{"formula": "dissociation of adsorbed CH3CH2I into adsorbed C2H5 and I on the Ru(0001) surface precovered with 1.9 MeCp ligands per nm²", "case": "lateral cell area: 1.59 nm²", "xc": "RPBE//rev-vdW-DF2", "remark": "any barrier to entering the layer is left out; further bonds break past the saddle", "energy of the transition state relative to the gas-phase reactant [eV]": 0.11}
{"formula": "CO(ads) → C(ads) + O(ads) on Mo(110) covered with 6.2 I atoms nm⁻²", "case": "lateral cell area: 1.12 nm²", "xc": "rev-vdW-DF2", "remark": "this method missed its lab check on clean surfaces' barriers; the barrier may be too high, as the path starts above the reactants' lowest state; any barrier to entering the layer is left out", "energy of the transition state relative to the gas-phase reactant [eV]": -0.54}
{"formula": "bond scission of adsorbed CH3CH2CH2CH3 that gives CH3CH2CH2CH2* and H* on iridium (100)", "xc": "RPBE//rev-vdW-DF2", "energy of the transition state relative to the gas-phase reactant [eV]": 0.88}